Crystal; Space group; Method; Heat of formation [eV per atom]
RbTl2I3O6; No. 8; DFT-r2SCAN; -0.76
TaI2BrF6; No. 1; r2SCAN+D4; -2.29
Mo3Sc2Ge4; No. 62; DFT-r2SCAN; -0.57
CaPd2Sn; Fm-3m; DFT-r2SCAN; -0.70
Dy2O2Te (dysprosium oxytelluride); No. 139; DFT-r2SCAN; -3.30
Sc2PS; No. 166; DFT-r2SCAN; -1.97
Y3Pa2Ir2; C2; DFT-r2SCAN; -0.57
CsBrF2; No. 12; r2SCAN+rVV10; -1.94